First-principles data

Task: estimate the r²SCAN result for a (110) slab of orthorhombic ScInZnSe3 (space group Cmcm, orthorhombic) (3.7 Å slab).
Answer: valence band maximum below the vacuum level 5.11 eV

Q: What does optB86b-vdW give for a (11-20) slab of rhombohedral Sc2CSe (space group R3m, rhombohedral) (5.6 Å slab)?
A: The valence band maximum below the vacuum level is 3.86 eV.

Task: estimate the r²SCAN result for a (11-20) slab of rhombohedral Zr3N4 (space group R-3m, rhombohedral) (3.4 Å slab).
Answer: valence band maximum below the vacuum level 4.30 eV

Q: What does PBEsol give for a (100) slab of tetragonal Fr2NbSeBr5 (space group I4mm, tetragonal) (15.1 Å slab)?
A: The valence band maximum below the vacuum level is 6.02 eV.

Task: estimate the r²SCAN result for a (110) slab of monoclinic MgAgCl3 (space group P2_1/m, monoclinic) (13.1 Å slab).
Answer: valence band maximum below the vacuum level 6.91 eV

Q: What does HSE06+D3 give for a sheet of CaSb2F12 (space group P-1) (2 layers)?
A: The valence band maximum below the vacuum level is 12.56 eV.

Task: estimate the LDA result for a (010) slab of monoclinic CaAl2O4 (space group P2_1/m, monoclinic) (3.8 Å slab).
Answer: valence band maximum below the vacuum level 5.68 eV

Task: estimate the HSE12s result for a neutral silicon vacancy in a sheet of AlPSiS (48-atom supercell) (remark: doubtful).
Answer: valence band maximum below the vacuum level 6.32 eV